Calculated properties

Crystal & System & Theory & Ga-As distance at the transition state (a bond that the reaction forms) [Å] & Cl-As distance at the transition state (a bond that the reaction forms) [Å] & Ga-Cl distance at the transition state (a bond that the reaction breaks) [Å] & Lower bound on the transition state's imaginary frequency [cm-1] \\
\hline
clean InAs(001)-β2(2×4) & reaction GaCl3(g) → GaCl2* + Cl* (dissociative adsorption) at the two atoms of one dimer (bare As and bare As), the dimer is a top one, 2.96 nm² cell & r²SCAN+rVV10 & 2.37 & 2.31 & 3.33 & 21 \\